formula & space group & case & functional & remark & result \\
\hline
orthorhombic NbRh & Pmma & cadmium substitutional on rhodium (site 2 of 2), 16.7% Cd & MN15-L & - & mean density of states in a window of roughly ±0.4 eV centred on E$_{F}$ 0.779 states/eV per atom \\
permingeatite (Cu$_{3}$SbSe$_{4}$) & - & tin substitutional on copper (site 2 of 2), 1 in 12 & N12 & - & mean density of states in a window of roughly ±0.4 eV centred on E$_{F}$ 0.419 states/eV per atom \\
tetragonal TaCo$_{5}$Cu$_{2}$ & I4/mmm & - & r2SCAN & - & mean density of states in a window of roughly ±0.4 eV centred on E$_{F}$ 0.731 states/eV per atom; spin polarisation of the electronic states near the Fermi level -46.68 %; largest atomic spin magnetic moment 1.690 Bohr magnetons \\
tetragonal Pt$_{3}$Cu$_{2}$Al$_{3}$ & P4mm & cadmium substitutional on copper (next to 8 Al and 4 Pt), 1 in 8 & PBEsol & - & mean density of states in a window of roughly ±0.4 eV centred on E$_{F}$ 0.382 states/eV per atom \\
monoclinic Cu$_{2}$Te & C2/m & neutral copper interstitial, 24-atom cell & SG4 & - & mean density of states in a window of roughly ±0.4 eV centred on E$_{F}$ 0.247 states/eV per atom \\
rhombohedral In$_{3}$Te$_{4}$ & R$\bar{3}$m & zinc substitutional on indium (site 1 of 2), 1 in 12 & optB88-vdW & doubtful & mean density of states in a window of roughly ±0.4 eV centred on E$_{F}$ 0.268 states/eV per atom \\
tetragonal LaRh$_{2}$B$_{2}$N & I4/mmm & - & r2SCAN & - & mean density of states in a window of roughly ±0.4 eV centred on E$_{F}$ 0.166 states/eV per atom \\
hexagonal YZnSn & P6$_{3}$/mmc & - & mBEEF & - & mean density of states in a window of roughly ±0.4 eV centred on E$_{F}$ 0.185 states/eV per atom \\
trigonal TaW$_{2}$SnS$_{8}$ & P3m1 & - & r2SCAN+SOC & - & mean density of states in a window of roughly ±0.4 eV centred on E$_{F}$ 0.199 states/eV per atom \\
monoclinic LaAu$_{9}$Bi$_{2}$ & C2/m & arsenic substitutional on bismuth, 1 in 6 & HSE06 & - & mean density of states in a window of roughly ±0.4 eV centred on E$_{F}$ 0.345 states/eV per atom \\
monoclinic Y$_{2}$Co$_{2}$Ga & C2/m & germanium substitutional on gallium, 1 in 6 & r2SCAN & - & mean density of states in a window of roughly ±0.4 eV centred on E$_{F}$ 0.717 states/eV per atom; spin polarisation of the electronic states near the Fermi level -24.83 %; largest atomic spin magnetic moment 1.271 Bohr magnetons \\
tetragonal Sr$_{8}$Pd$_{5}$Au & I$\bar{4}$ & neutral gold interstitial, 28-atom cell & HISS & - & mean density of states in a window of roughly ±0.4 eV centred on E$_{F}$ 0.385 states/eV per atom \\
hexagonal PdAu$_{6}$Sn & P$\bar{6}$m2 & - & PBEsol & - & mean density of states in a window of roughly ±0.4 eV centred on E$_{F}$ 0.335 states/eV per atom \\
tetragonal Pt$_{6}$AgIn & P4/mmm & neutral platinum-on-indium antisite defect, 32-atom cell & LDA & - & mean density of states in a window of roughly ±0.4 eV centred on E$_{F}$ 0.918 states/eV per atom \\
cubic MgTaRuCo & F$\bar{4}$3m & iridium substitutional on cobalt, 1 in 8 & r2SCAN & - & mean density of states in a window of roughly ±0.4 eV centred on E$_{F}$ 0.228 states/eV per atom \\
HfNb3C4 & Cmmm & Ti substituting for Nb (site 1 of 2), 1 in 12 & r2SCAN & - & mean density of states in a window of roughly ±0.4 eV centred on E$_{F}$ 0.316 states/eV per atom \\
orthorhombic Si$_{2}$GeSn & Pmm2 & - & LDA & - & mean density of states in a window of roughly ±0.4 eV centred on E$_{F}$ 0.136 states/eV per atom \\
monoclinic TiMo$_{6}$Co & C2/m & neutral cobalt-on-molybdenum antisite defect (next to 2 Co, 10 Mo and 2 Ti), 24-atom cell & vdW-DF-C09 & - & mean density of states in a window of roughly ±0.4 eV centred on E$_{F}$ 1.014 states/eV per atom; spin polarisation of the electronic states near the Fermi level -7.37 %; net spin magnetization integrated over the cell 5.867 Bohr magnetons; largest atomic spin magnetic moment 1.300 Bohr magnetons \\
L12 TiIr$_{3}$ & - & nickel substitutional on iridium, 1 in 24 & HSEsol & - & mean density of states in a window of roughly ±0.4 eV centred on E$_{F}$ 0.497 states/eV per atom \\
SrCa2Zn2Si2 & R-3m & - & r2SCAN-L & - & mean density of states in a window of roughly ±0.4 eV centred on E$_{F}$ 0.414 states/eV per atom \\
monoclinic Ba$_{8}$RhAu$_{2}$Cu & P2/m & - & rMS-RPBEl & - & mean density of states in a window of roughly ±0.4 eV centred on E$_{F}$ 0.719 states/eV per atom \\
Sr5Au2Ga & Fmmm & neutral Ga vacancy, 32-atom cell & HISS & - & mean density of states in a window of roughly ±0.4 eV centred on E$_{F}$ 0.617 states/eV per atom \\
YScCu & I4mm & neutral Y-on-Cu antisite, 27-atom cell & N12 & - & mean density of states in a window of roughly ±0.4 eV centred on E$_{F}$ 1.234 states/eV per atom \\
monoclinic Pb$_{3}$Sn$_{2}$HgTe$_{6}$ & Pm & - & r2SCAN & doubtful: the average over energy may be far from the value at the Fermi level itself, and can even change the other way & mean density of states in a window of roughly ±0.4 eV centred on E$_{F}$ 0.194 states/eV per atom \\